compound  space group  case  method  remark  result
Au2IrMg3  P4/mmm, No. 123  -  HSE06  -  N(E) within ~0.4 eV of E_F 0.231 states/eV per atom
Zn5NiSc6  Cmmm, No. 65  neutral Zn_Sc (next to 1 Ni, 6 Sc and 7 Zn), 36 atoms/cell  vdW-DF  -  N(E) within ~0.4 eV of E_F 0.778 states/eV per atom
cubic pyrochlore Nb2Ca2O7  -  Cu_Ca, substituted fraction x = 1/8  GAM  -  M_tot per cell 0.999 μ_B; largest single-site spin moment (m_max) 0.539 μ_B
HgSnSe2  R3m, No. 160  -  r²SCAN+D3(BJ)  -  calculated band gap 0.54 eV
FePS  P21/c, No. 14  Si_P, 25% Si doping  r²SCAN+rVV10  -  M_tot per cell 1 μ_B; largest single-site spin moment (m_max) 1.115 μ_B
MoInO4  Cmmm  -  GAM  doubtful  conduction-band effective mass 1.65 mₑ
InNH5OF4  P-1  neutral F vacancy (site 3 of 4), 24-atom cell  HSE06  -  calculated largest E_g near the Fermi energy 5.287 eV; calculated energy gap between occupied and unoccupied states 0.000 eV
TiYLaO5  P1, No. 1  neutral V_Ti, 32-atom simulation cell, with respect to the elemental phases  HSE06  -  defect formation energy 16.12 eV
Al6Cu2CoIr3  Pmm2, No. 25  Au_Cu (14-fold site), substituted fraction x = 1/8  PBEsol  -  lattice parameter a 2.927 Å; b 4.219 Å; c 12.69 Å; mean dopant–neighbour distance over the 14 closest atoms 2.798 Å; volumetric strain based on volume per atom 0.852 %
Zr4SiC2  P21/m, No. 11  neutral V_Zr (4-fold site), 28 atoms/cell  LDA  -  N(E) within ~0.4 eV of E_F 0.537 states/eV per atom
inverse spinel TiCo2O4  Imma, No. 74  neutral Ti_Co (4-fold site), 28 atoms/cell  r2SCAN  not the ground state  largest single-site spin moment (m_max) 2.551 μ_B
InCu5  P-62m, No. 189  -  r2SCAN  -  calculated band gap 0.00 eV
Cu4Pb3CaAs4F4  I4mm, No. 107  -  r2SCAN  -  density ρ 7.539 g/cm3; nearest-neighbor distance averaged over all atoms 2.407 Å; lattice parameter a 5.548 Å; c 18.48 Å; Ca–neighbour distance averaged over the 4 closest atoms 2.258 Å; Pb–neighbour distance averaged over the 4 closest atoms 2.557 Å
WMoS3Se  Pm  -  LDA  -  calculated lowest direct bandgap 1.508 eV
MgZnSe2  Pna21  -  PBEsol  -  E_f -0.93 eV atom⁻¹
Ga2InZnBa  Imm2, No. 44  (100) surface, 11.3 Å thin film  PBEsol  doubtful  N(E) within ~0.2 eV of E_F 0.456 states/eV per atom